Compound	Case	Theory	Remark	Theoretical mean energy of the majority-spin Ta d level in the gap (above the valence band edge) [eV]	Theoretical bottom of the majority-spin Ta d level in the gap (above the valence band edge) [eV]	Theoretical top of the majority-spin Ta d level in the gap (above the valence band edge) [eV]	Filling of the majority-spin Ta d level in the gap [%]	Share on Ta of the majority-spin Ta d level in the gap [%]
β-Ga2O3 (C2/m) with Ta on 1.67% of the Ga sites (6.3×10²⁰ cm⁻³)	periodic array of neutral dopants, site beside 6 O, at the undoped r2SCAN lattice, no spin-orbit coupling	TASK on r²SCAN geometries	not checked against measurements	3.60	3.59	3.60	100	78